PtNi6 (C2/m) by PET-OMat-S (machine-learned potential) -> volume per atom 11.6 Å³ per atom
(110) C11b Hf2Cu surface, d_slab = 8.8 Å by LDA -> theoretical energy band gap 0.00 eV
LiGeNO (Pca21) by PBEsol -> E_f -1.29 eV atom⁻¹
(010) SiGe surface (Imm2), H-terminated 12.9 Å slab by PBEsol -> ionisation energy 4.35 eV
Pd3Ga (Pm-3m) by WC (remark: doubtful) -> mean density of states in a window of roughly ±0.4 eV centred on E_F 0.750 states/eV per atom
(010) ZrTiNbN3 surface (Imm2), d_slab = 4.4 Å by PBE -> avg. NN distance r_NN 2.158 Å, z_max − z_min of the slab's atomic positions 2.578 Å, closest atom–atom distance 2.151 Å
In6PAs5 (Pm) by r²SCAN -> average nearest-neighbor distance around In (CN = 4) 2.631 Å
(010) monoclinic Cu2SnS3 surface, d_slab = 17.4 Å by PBE+D3(BJ) (remark: doubtful: it includes the strain energy of another functional's geometry) -> surface energy 0.66 J/m^2
(010) Ti3MoN2 surface (Imm2), d_slab = 8.4 Å by PET-OMat-S (machine-learned potential) -> surface energy 1.80 J/m^2
(010) TiPdSi2 surface (P21/m), d_slab = 5.3 Å by PW91 (remark: doubtful: it includes the strain energy of another functional's geometry) -> surface energy 1.43 J/m^2
Mg2CdZnO4 (R-3m) by PBEsol -> a 3.073 Å, lattice constant c 30.38 Å, density 5.823 g/cm³, avg. NN distance r_NN 2.150 Å, closest atom–atom distance 2.115 Å
Mo2SeTe3 (P-6m2), Se-site Cl, substitution level 1/6 by LDA (remark: doubtful) -> net μ_spin per cell 0.306 Bohr magnetons, maximum site-projected spin moment 0.072 Bohr magnetons